Computed values

* BCuS2 (Pna2_1): DFT-PBE energy of formation -0.35 eV/atom
* C3Hf2NW2 (P6_3/mmc): DFT-PBE volume 11.2 Å³/atom
* Ga4Li2Ni (P4/mmm), element: Li: the filling of voids (a learned potential's choice of filling) Li atoms taken up per formula unit 1
* Bi3ThO4F5 (P21/m): DFT-r2SCAN density 8.51 g/cm³, cohesive energy 4.86 eV/atom
* Cr5Li3Te8 (P-3m1): DFT-PBE largest atomic moment 3.62 μB, magnetisation 0.53 T, size of the spin polarisation at Fermi level 99 %, lead of parallel spins over the best other order 24.1 meV per magnetic atom
* BeLuSi (P6_3/mmc): DFT-PBE shear modulus 87.1 GPa, Young's modulus 202 GPa
* Er3OsSi2 (P6_3/mcm): DFT-r2SCAN energy of formation -0.56 eV/atom
* Ra3BaCo4O12 (Pmm2): r²SCAN+U mass that the first step gives off as O2 1.3 %
* As2BiRh4Sr (P4/mmm): DFT-r2SCAN volume 19.8 Å³/atom
* Mo3NaTe3 (P6_3/m): DFT-r2SCAN energy of formation -0.51 eV/atom
* LuNiSi (P-62m): DFT-r2SCAN density 9.26 g/cm³, cohesive energy 5.31 eV/atom, states at Fermi level 0.31 per eV per atom
* Fe3O4 (C2/c): r²SCAN+U energy of formation -1.57 eV/atom; vs lab value: Fe3O4 (magnetite, Fd-3m): formation enthalpy = -1118.4 kJ/mol (298.15 K)